{"compound": "Sc4ZrAg", "space_group": "P4/mmm", "system": "+0.8% biaxial strain in the (001) plane", "method": "mBEEF", "theoretical E_gap [eV]": 0.00}
{"compound": "CaYIr2Ga", "space_group": "Imm2", "method": "HSE06", "theoretical E_gap [eV]": 0.00}
{"compound": "TaNb2Ni2Al7", "space_group": "Cm", "system": "at 8 GPa", "method": "LDA+SOC", "theoretical E_gap [eV]": 0.00}
{"compound": "Zr5SSe4Te5", "space_group": "P3m1", "method": "HSE06", "theoretical E_gap [eV]": 0.00}
{"compound": "NaSrHfNbO6", "space_group": "F-43m", "method": "GW (G0W0 from PBE)", "theoretical E_gap [eV]": 3.85}
{"compound": "Hf2O", "space_group": "P-3m1", "method": "HSE06", "theoretical E_gap [eV]": 0.00}
{"compound": "TiS2", "space_group": "R-3m", "system": "under an applied pressure of 3 GPa", "method": "HSE06+D3(BJ)", "remark": "doubtful", "theoretical E_gap [eV]": 0.44, "expt.": "TiS2 (1T, P-3m1) at ambient pressure: band gap = 0.17 eV"}
{"compound": "HfPSe", "space_group": "Immm", "method": "HSE06", "theoretical E_gap [eV]": 0.00}
{"compound": "Cu2HgSnS3Te", "space_group": "Cm", "method": "HSE06", "remark": "doubtful", "theoretical E_gap [eV]": 0.53}
{"compound": "TiCo2Zn3", "space_group": "Cmmm", "system": "on the lattice of MnCo2Zn3", "method": "PBEsol+DMFT", "theoretical E_gap [eV]": 0.00}
{"compound": "La4PSbAs2", "space_group": "Cmmm", "system": "ε_biax = -1.5% in the (001) plane", "method": "TM", "theoretical E_gap [eV]": 0.00}
{"compound": "Cs2RbAsF6", "space_group": "Fm-3m", "system": "ε_biax = +2.4% in the (110) plane", "method": "HSE06", "theoretical E_gap [eV]": 5.67}
{"compound": "Rb2WBr6", "space_group": "Fm-3m", "system": "same cell size and shape as Rb2UBr6", "method": "HSE06+SOC", "theoretical E_gap [eV]": 0.00}
{"compound": "C6H4Br2O2Se", "space_group": "Pc", "system": "under an applied pressure of 1 GPa", "method": "DD-r2SCANH", "theoretical E_gap [eV]": 5.15}
{"compound": "Mg3HgZnS5", "space_group": "R3m", "system": "+1.5% biaxial (11-20) strain at constant perpendicular cell length", "method": "HSE06", "theoretical E_gap [eV]": 2.14}
{"compound": "Ni3AlZn2Ga", "space_group": "C2/m", "system": "ε_biax = -0.8% in the (010) plane", "method": "r2SCAN", "theoretical E_gap [eV]": 0.00}
{"compound": "Tl2LiAgBr2Cl2", "space_group": "Pmm2", "system": "same cell size and shape as Cs2LiAgBr2Cl2", "method": "LDA", "theoretical E_gap [eV]": 1.63}
{"compound": "CaAgBi", "space_group": "P63/mmc", "method": "rMS-RPBEl", "theoretical E_gap [eV]": 0.00}
{"compound": "C7H7N5O2S", "space_group": "P-1", "system": "under an applied pressure of 6 GPa", "method": "r2SCAN", "theoretical E_gap [eV]": 3.60}
{"compound": "Fe2GaC", "space_group": "P-6m2", "system": "ε_biax = -1% in the (10-10) plane", "method": "PBEsol+DMFT", "theoretical E_gap [eV]": 0.00}
{"compound": "AlBNP", "space_group": "C2/m", "system": "under an applied pressure of 5 GPa", "method": "revM06", "theoretical E_gap [eV]": 3.54}
{"compound": "MgZn2Cl6", "space_group": "C2/m", "method": "CAM-B3LYP", "theoretical E_gap [eV]": 8.98}
{"compound": "OsIn3", "space_group": "P42/mnm", "method": "r2SCANh", "theoretical E_gap [eV]": 0.97}
{"compound": "Hf2MoGa2", "space_group": "P4/mbm", "method": "r2SCAN", "theoretical E_gap [eV]": 0.00}
{"compound": "AlGaSe2Te", "space_group": "R3m", "system": "under an applied pressure of 8 GPa", "method": "rev-vdW-DF2", "theoretical E_gap [eV]": 0.00}
{"compound": "monoclinic benzene (C6H6)", "system": "under an applied pressure of 1 GPa", "method": "HSE06+D3", "theoretical E_gap [eV]": 5.20}
{"compound": "BeHg4Te5", "space_group": "I-4", "system": "+2.4% biaxial strain in the (001) plane", "method": "r2SCAN", "remark": "doubtful: the gap is so narrow that the bands may be crossed or inverted", "theoretical E_gap [eV]": 0.10}
{"compound": "CrVO4-type PVO4", "space_group": "Cmcm", "system": "up-down-up-down spin configuration", "method": "HSE03", "theoretical E_gap [eV]": 2.97}
{"compound": "ordered CuS0.25Te0.75", "space_group": "P4mm", "system": "same cell size and shape as Fe4STe3", "method": "HSE06", "theoretical E_gap [eV]": 0.00}
{"compound": "In3Y4BN8", "space_group": "P3m1", "system": "under an applied pressure of 2.5 GPa", "method": "HLE17", "theoretical E_gap [eV]": 0.50}
{"compound": "BaYCu2Si2", "space_group": "P-3m1", "method": "HSE06", "theoretical E_gap [eV]": 0.00}
{"compound": "NaAlGeSe4", "space_group": "I-4", "system": "same cell size and shape as AgAlGeSe4", "method": "WC", "theoretical E_gap [eV]": 1.50}